First-principles data

Crystal	Method	Remark	Result
hexagonal Tb(0001)/hexagonal TaS<sub>2</sub>(0001) interface	r²SCAN+rVV10	-	ideal work of separation 3.24 J/m²; minimum distance across the interface d<sub>min</sub> 2.67 Å; work function difference (Tb minus TaS<sub>2</sub>) -2.81 eV
cubic CoSi<sub>2</sub>(111)/antiperovskite Na<sub>3</sub>OCl(100) interface	r²SCAN+rVV10	this method failed a lab check: work of separation	ideal work of separation 1.61 J/m²
rhombohedral Ge<sub>4</sub>As<sub>2</sub>Te<sub>7</sub>(0001) on top of palmierite-type Sr<sub>3</sub>V<sub>2</sub>O<sub>8</sub>(0001)	r²SCAN+rVV10 with HSE06 band edges	-	valence band lineup (Ge<sub>4</sub>As<sub>2</sub>Te<sub>7</sub> measured from Sr<sub>3</sub>V<sub>2</sub>O<sub>8</sub>) 1.34 eV
monoclinic As<sub>2</sub>Se<sub>3</sub>(010)/tetragonal BaTiO<sub>3</sub>(210) interface	r²SCAN+rVV10	-	ideal work of separation 0.669 J/m²; minimum distance across the interface d<sub>min</sub> 1.82 Å; interface dipole 2.59 eV
trigonal CaMg<sub>2</sub>N<sub>2</sub>(0001) on top of trigonal Ge<sub>2</sub>As<sub>2</sub>Te<sub>5</sub>(0001)	r²SCAN+rVV10 with HSE06 band edges	-	valence band lineup (CaMg<sub>2</sub>N<sub>2</sub> measured from Ge<sub>2</sub>As<sub>2</sub>Te<sub>5</sub>) -0.0513 eV; conduction band lineup (CaMg<sub>2</sub>N<sub>2</sub> measured from Ge<sub>2</sub>As<sub>2</sub>Te<sub>5</sub>) 2.80 eV
fcc Cu(111)/rhombohedral CaPtF<sub>6</sub>(12-32) interface	r²SCAN+rVV10	this method failed a lab check: work of separation	ideal work of separation 0.767 J/m²
α2-Ti<sub>3</sub>Al(10-10)/tetragonal NbO<sub>2</sub>(100) interface	r²SCAN+rVV10	this method failed a lab check: work of separation	ideal work of separation 3.57 J/m²
Ag(111) in contact with Al<sub>2</sub>O<sub>3</sub>(11−20) (corundum structure)	r²SCAN+rVV10	-	interface distance d<sub>int</sub> 2.21 Å